* melt-quenched amorphous Te$_{0.77}$Ga$_{0.17}$In$_{0.06}$: r2SCAN with HSE06's shift calculated E$_{g}$ (Tauc) 0.816 eV
* amorphous Sb47Te29S24: r2SCAN with HSE06's shift (remark: a learned potential made the glass; this method failed a lab check: Tauc gap, between like materials) calculated E$_{g}$ (Tauc) 0.783 eV
* melt-quenched amorphous Te$_{0.55}$Se$_{0.38}$Ge$_{0.07}$: r2SCAN with HSE06's shift calculated E$_{g}$ (Tauc) 0.881 eV, n (λ = 1550 nm) 3.649
* melt-quenched amorphous Se$_{0.38}$Te$_{0.35}$Sb$_{0.27}$: r2SCAN with HSE06's shift calculated E$_{g}$ (Tauc) 1.055 eV, n (λ = 1550 nm) 3.637
* melt-quenched amorphous Ge$_{0.42}$Te$_{0.31}$Sb$_{0.27}$: r2SCAN with HSE06's shift (remark: a learned potential made the glass; this method failed a lab check: Tauc gap, between like materials) calculated E$_{g}$ (Tauc) 0.312 eV
* melt-quenched amorphous Te$_{0.76}$In$_{0.14}$Sb$_{0.1}$: r2SCAN with HSE06's shift calculated E$_{g}$ (Tauc) 0.831 eV, n (λ = 1550 nm) 4.109
* melt-quenched amorphous Al$_{0.7}$La$_{0.16}$Sr$_{0.14}$O$_{1.43}$: r2SCAN+U with HSE06's shift (remark: a learned potential made the glass) calculated E$_{g}$ (Tauc) 5.641 eV, n (λ = 633 nm) 1.740
* melt-quenched amorphous Sb$_{0.5}$S$_{0.27}$Te$_{0.23}$: r2SCAN with HSE06's shift (remark: a learned potential made the glass; this method failed a lab check: Tauc gap, between like materials) calculated E$_{g}$ (Tauc) 0.702 eV
* melt-quenched amorphous Al$_{0.69}$La$_{0.26}$Si$_{0.05}$O$_{1.53}$: r2SCAN+U with HSE06's shift (remark: a learned potential made the glass) calculated E$_{g}$ (Tauc) 5.901 eV, n (λ = 633 nm) 1.792
* melt-quenched amorphous S$_{0.71}$Se$_{0.19}$In$_{0.1}$: r2SCAN with HSE06's shift calculated E$_{g}$ (Tauc) 1.908 eV
* amorphous Ti33Bi31Ta24La12 oxide: r2SCAN+U with HSE06's shift (remark: a learned potential made the glass) calculated E$_{g}$ (Tauc) 3.880 eV, n (λ = 633 nm) 2.334
* melt-quenched amorphous Te$_{0.37}$Sb$_{0.35}$Ge$_{0.28}$: r2SCAN with HSE06's shift (remark: a learned potential made the glass; this method failed a lab check: Tauc gap, between like materials) calculated E$_{g}$ (Tauc) 0.321 eV